{"compound": "GaSn₂Sb", "space_group": "I4̄2d, No. 122", "system": "(1 1 0) facet, 4.5 Å thick layer", "method": "optB88-vdW", "vacuum work function [eV]": 4.37}
{"compound": "MgLaAu₄Zn₂", "space_group": "R3̄m, No. 166", "system": "(101̄0) facet, 5.1 Å thick layer", "method": "DFT (PBEsol)", "vacuum work function [eV]": 3.85}
{"compound": "Ba₄Sr₃Ca₂", "space_group": "C2/m, No. 12", "system": "(0 1 0) facet, 13.3 Å thick layer", "method": "DFT (PBEsol)", "vacuum work function [eV]": 2.57}
{"compound": "La₆ZnBi₂", "space_group": "P6̄2m, No. 189", "system": "(101̄0) facet, 22.4 Å thick layer", "method": "DFT (LDA)", "vacuum work function [eV]": 2.98}